Calculated properties

Compound & System & Theory & Remark & Shortest Bi-N distance from the solute [Å] & Shortest Bi-Cu distance from the solute [Å] & Bader charge of solute Bi [e] & Voronoi polyhedral volume of the Bi solute atom [Å3] \\
\hline
Bi at the coincidence interface of Cu(111) with N-terminated wurtzite AlN(000-1) & most stable site, one solute atom per 0.72 nm², matched at 13:9 surface cells, rotated by 13.9°, AlN strained by -2.2% and -2.2% & DFT (r2SCAN) & an idealized interface, with no sites tried inside the AlN & 2.39 & 2.85 & 0.57 & 19.0 \\